Simulation summary

bare Si0.5Ge0.5(100), with buckled dimers (p(2×2)), C atom (in CH3; bonded to 3 H, and to Si of the surface) of reacted AlMe2(OiPr) (split into C4H10AlO (on Ge and Si) and CH3 (on Si)), coverage 0.82 per nm² | PBEsol ΔSCF on r²SCAN+rVV10 geometries (remark: not checked against measurements; one random arrangement of the alloy; other products may be lower) | C 1s binding energy shift relative to C bonded to 3 H and Al in gas-phase AlMe2(OiPr): -0.75 eV
gas-phase abstraction Mo((CH3)3CN)2(N(CH3)2)2 + H → Mo((CH3)3CN)2(CH3NCH2)(N(CH3)2) + H2 | PBE0-D3(BJ)//ωB97X-D3(BJ) (remark: the same calculation in ωB97M-V missed its lab check on activation energies) | enthalpy barrier at 298 K with respect to the free reactants on the doublet potential energy surface: -4.4 kJ/mol
a-In-Zn-O (cation ratio In:Zn = 5:1), In atom (bonded to 5 O; 2.61 Å from the defect) at interstitial H (charge +1; as a hydroxyl; nearest metals In at 2.6 Å, In at 2.6 Å, In at 2.6 Å, In at 2.8 Å and In at 3.4 Å) | r2SCAN (remark: such values missed their lab check, which had only other elements; a learned potential made the glass) | ¹¹⁵In NMR quadrupolar coupling parameter C_Q: 170 MHz | quadrupole asymmetry parameter η: 0.53
AlCpI adsorbed on Al-terminated Ni2Al3(10-11) | rev-vdW-DF2 | q_Bader(ads): -1.85 e | Δφ on adsorption at 1.21 nm² per adsorbate: 0.12 eV | harmonic ν_max of the adsorbate: 3079 cm^-1
a-In-Zn-O (cation ratio In:Zn = 1:3), Zn atom (bonded to 4 O; 3.16 Å from the defect) at an O vacancy with one H 3.0 Å away (charge -1; as H on metal; the missing O was bonded to 1 In and 3 Zn; the metals nearest to the vacant site are Zn at 1.4 Å, Zn at 1.5 Å, In at 2.1 Å, Zn at 2.5 Å and Zn at 3.2 Å) | r2SCAN (remark: not checked against measurements; a learned potential made the glass; it may ionize in a larger cell; metals trap two of the electrons, and in HSE06 such forms are almost never as stable as charge +1; without the cell's charged background, about 0.2 eV higher per unit of positive charge; with the core hole its sign may differ) | initial-state Zn 1s core-level shift (CLS) from the mean Zn binding energy in the defect-free film: -0.14 eV | Zn 1s binding energy shift in the initial-state approximation, relative to the same atom without the defect: -0.53 eV
amorphous In-Ga-Zn-O (In:Ga:Zn = 3:2:1), O atom (bonded to 3 In and 1 Zn; 2.66 Å from the defect) at an O vacancy holding one H (charge +1; as H on metal; the missing O was bonded to 1 Ga and 3 Zn; nearest metals Ga at 1.8 Å, Zn at 2.1 Å, Zn at 2.4 Å, Zn at 2.5 Å and In at 3.2 Å) | r2SCAN (remark: not checked against measurements; a learned potential made the glass; without the cell's charged background, about 0.2 eV higher per unit of positive charge; with the core hole its sign may differ) | initial-state O 1s core-level shift (CLS) from the mean O binding energy in the defect-free film: -0.06 eV | O 1s binding energy shift in the initial-state approximation, relative to the same atom without the defect: 0.16 eV
CoCl2* dissociation to CoCl* + Cl* on the Co/Si termination of CoSi(100), Cl-precovered at 8.5 nm⁻², slab area 1.17 × 10⁻¹⁴ cm² per cell | harmonic transition-state theory on optB88-vdW//rev-vdW-DF2 (remark: the same calculation in rev-vdW-DF2 missed its lab check on clean surfaces' barriers; the surface itself rearranges; the layer rearranges into a higher form than its reference, and a lower one may exist; an adsorbed state may be short-lived; the barrier may be too high, as the path starts above the reactants' lowest state; only an estimate, as no saddle converged) | 200 °C forward rate constant, log10(k/s⁻¹): 0.8 | 300 °C forward rate constant, log10(k/s⁻¹): 2.8 | 400 °C forward rate constant, log10(k/s⁻¹): 4.2
diamond (C), magnesium–vacancy pair, ground-state configuration in each charge state | HSE06 (remark: the spin is unsure) | transition level ε(1-/2-) measured from the VBM: 3.12 eV | ∂(ε(-1/-2) − E_VBM)/∂P: 1 meV/GPa | pressure coefficient of the (-1/-2) transition level relative to the conduction band, as depth below the CBM: 4 meV/GPa
Al diffusion along the Σ19 (331)[1-10] symmetric tilt grain boundary in fcc Cu | PBEsol (remark: the same calculation in r2SCAN missed its lab check) | relative stability of substitutional Al (energy above the lowest-energy Al state there): 0.00 eV | energy of the Al_Cu–v_Cu pair above the most favourable Al configuration there: 0.69 eV | Al interstitial(cy) energy relative to the Al ground-state configuration there: 0.80 eV
clean Si(001)-(2×1) surface, band of the antisymmetric deformation of SnH3 bonded to Ge (2 modes per cell) at the reacting site after the step SnH4(g) → SnH3* + H* (at neighbouring atoms of two dimers in one row (bare Ge and bare Ge)), computational cell 2.4 nm² in area | rev-vdW-DF2 (remark: the product may have lower forms) | ω_harm (intensity-weighted mean): 680 cm^-1
amorphous Ga-Zn oxide (Ga:Zn = 1:1), O atom (bonded to 3 Ga at 1.87 to 2.07 Å), defect-free, quenched sample 4 | LAK on r²SCAN geometries (remark: such values missed their lab check; a learned potential made the glass) | nuclear quadrupole coupling constant C_Q of ¹⁷O: 4.81 MHz
product complex of the gas-phase ligand exchange Ru(C2H5)Cp(CO)2 + BCl3 → RuCpCl(CO)2 + BCl2CH2CH3, spin multiplicity 1 | PW6B95-D3(BJ)//ωB97X-D3(BJ) (remark: not checked against measurements) | enthalpy at 298 K with respect to the infinitely separated reactants: -63.2 kJ/mol